DFT results

gaseous BH2(NH2), name: aminoborane by ωB97X-D3(BJ) -> zero-point energy 1.312 eV, lowest harmonic wavenumber 622 cm-1, highest harmonic wavenumber 3716 cm-1
gaseous AlH2Cl, name: chlorodihydridoaluminium by ωB97X-D3(BJ) -> zero-point energy 0.400 eV